First-principles data

crystal, space group, functional, result
Y2AuSi2, P4/mbm, DFT-r2SCAN, calculated band gap 0.0 eV
Ca2ScPd3As4, P-4m2, DFT-HSE06, density of states within about 0.4 eV of the Fermi level 0.285 states/eV per atom